- C15H9BF2O3 (space group P-1): r2SCAN+rVV10 effective mass of holes at 7° to the a-axis 6.3 m_0, m*_h (12° off [01−1]) 13 m_0
- Ce1 O6 Pb1 Ra2 (space group R-3): r2SCAN meta-GGA m_h (∥ ab) 1.3 m_0, effective hole mass along the crystallographic c axis 1.2 m_0
- Cs7Au5O2 (space group Immm): r2SCAN meta-GGA effective mass of holes in the a direction 1.0 m_0, b-axis hole effective mass 4.4 m_0
- Cl3 F1 Mg1 Tl2 (space group Immm): r2SCAN+rVV10 b-axis hole effective mass 0.33 m_0, effective mass of holes in the a direction 0.69 m_0